| Crystal | Space group | System | Theory | Core-level-to-VBM binding energy difference [eV] | XPS chemical shift [eV] | Initial-state component of the XPS chemical shift [eV] | Final-state contribution to the CLS [eV] |
|---|---|---|---|---|---|---|---|
| orthorhombic barium metaniobate | C222$_1$ | Ba 3d core level, reference: barium, in space group 229 | r²SCAN | 778.01 | -2.49 | -4.43 | 1.94 |